formula  space group  theory  result
NH4OCl  P21/c, monoclinic  r²SCAN+rVV10  average net Bader charge per N atom -0.62 e; average net Bader charge per H atom 0.53 e; average net Bader charge per Cl atom -0.73 e; average net Bader charge per O atom -0.76 e
ThCr2Si2-type PrNi2As2  I4/mmm  r²SCAN  average net Bader charge per Pr atom 1.57 e; average net Bader charge per Ni atom -0.08 e; average net Bader charge per As atom -0.70 e
C20H36Sn2  P-1, triclinic  r²SCAN+rVV10  average net Bader charge per Sn atom 1.58 e; average net Bader charge per C atom -0.19 e; average net Bader charge per H atom 0.02 e
BaTe2  I4/mcm, tetragonal  r²SCAN+rVV10  average net Bader charge per Ba atom 1.39 e; average net Bader charge per Te atom -0.70 e